First-principles data

* interstitial Cu at the Σ7 (321)[-111] symmetric tilt grain boundary in diamond-cubic Si, q = +1, areal solute density of 1 per 1.66 nm²: DD-PBE0 (remark: not checked against measurements; no finite-size charge correction) segregation energy from an interstitial site in bulk Si (negative if bound) (most stable site) -0.47 eV